Computed values

* Ti4InAlC2 [#187], neutral carbon vacancy (V_C), 32-site supercell: PBE+rVV10L D(E) averaged from about 0.4 eV below to about 0.4 eV above EF 0.465 states/eV per atom
* ScTi3N4 [Pm-3m], neutral N interstitial, 32-atom cell: PBE D(E) averaged from about 0.4 eV below to about 0.4 eV above EF 0.353 states/eV per atom
* HfTaS3Se [#156], niobium-on-hafnium substitution (Nb_Hf), 1/4 substitution: r2SCAN+rVV10 D(E) averaged from about 0.4 eV below to about 0.4 eV above EF 0.399 states/eV per atom
* HfTa2Si6 [#21]: LAK D(E) averaged from about 0.4 eV below to about 0.4 eV above EF 0.209 states/eV per atom